DFT results

[DFT (r2SCAN)] Ti5VC6 (titanium vanadium carbide) in C2/m, #12, (10-1) facet: E_surf = 1.64 J m-2
[r²SCAN+U] Ruddlesden-Popper Sr3Fe2O6(100): E_surf = 0.96 J m-2
[DFT (r2SCAN)] CrGa4 intermetallic in Im-3m, #229, (211) facet, NSP calculation: E_surf = 1.65 J m-2
[DFT (r2SCAN)] LaMn2GeN(110) in Cmcm, #63: E_surf = 1.51 J m-2